DFT results

| formula | symmetry | case | functional | remark | result |
|---|---|---|---|---|---|
| MnHfF6 | R-3 | in the unit cell of MnTiF6 | PBEsol | without LO-TO splitting | top optical phonon 628 cm⁻¹ |
| MgHfCu4 | F-43m | - | PBEsol | without LO-TO splitting | top optical phonon 324 cm⁻¹ |
| tantalum pentoxide | Cmmm | (001)-plane biaxial strain: +1% | PET-OMAD-S (machine-learned potential) | - | energy relative to the unstrained cell 4.715 meV/atom; mean in-plane stress, positive in tension 5.355 GPa |
| Zr3S2Se4 | R3 | - | HSE06+D3 | - | lowest optical phonon at the zone centre (negative if imaginary) 65.28 cm⁻¹ |
| BaYF5 | P4/mmm | - | PBEsol | - | static permittivity 13.4 |
| NbCoMo4 | Cmm2 | (001)-plane biaxial strain: +0.8% | PET-MAD-S 1.6 (machine-learned potential) | without LO-TO splitting | top optical phonon 226 cm⁻¹ |
| WMn2Pt | P4/mmm | - | PBEsol+SOC | - | net moment 0.47 μB per atom |
| ScPdCuGe2 | I-4m2 | - | HSE06 | - | volume 16.5 Å³ per atom |